Computed values

crystal; space group; case; method; remark; energy of substitution [eV]
Ca5Ir3O12; P-62m; Pb substituting for Ca (6-fold site), 1 in 10; mBEEF; doubtful: it includes the strain energy of another functional's geometry; 4.2
rhombohedral KNbO3; R3m; Zn substituting for Nb, 1 in 7; r2SCAN+D3(BJ)-ATM; -; 11.0
wurtzite boron phosphide; -; As on the B site (As_B), substituted fraction x = 1/24; LDA; doubtful: it includes the strain energy of another functional's geometry; 4.5
RbKBrI; P4/mmm; S substituting for I, 1 in 8; LDA; doubtful: it includes the strain energy of another functional's geometry; 3.0
AlGa3Sb4; No. 20; Ge on the Sb site (Ge_Sb) (next to 4 Ga), substituted fraction x = 1/16; LDA; doubtful: it includes the strain energy of another functional's geometry; 0.4
Zn3Mo2O9; P21/m; Bi substituting for Mo (site 2 of 2), 1 in 4; r2SCAN; -; 7.9
RhFe5Hf6; No. 12; Ta on the Hf site (Ta_Hf) (next to 6 Fe, 6 Hf and 2 Rh), substituted fraction x = 1/12; PBEsol; -; 0.6
Pd3MgCa2Sb4; No. 115; Cd on the Ca site (Cd_Ca), substituted fraction x = 1/8; r2SCAN+SOC; doubtful: it includes the strain energy of another functional's geometry; 3.0